First-principles data

Crystal & Space group & Case & Theory & γ_surf [J/m^2] \\
\hline
Sr-Mg-La-In compound SrMgLaIn & #99 & (1 1 0) surface plane, 5.6 Å thick layer & SevenNet-0 (machine-learned potential) & 0.39 \\